Calculated properties

With r²SCAN+U, we obtain for Li₃Fe₂(PO₄)₂F₂ in P1̄, triclinic an energy of formation of -2.48 eV/atom. Calculations on RbAlVF6 in Imma with r²SCAN+U yield an electron mass (along a) of 0.54 m_e, an electron mass (along c) of 0.56 m_e and an electron mass (along b) of 0.56 m_e.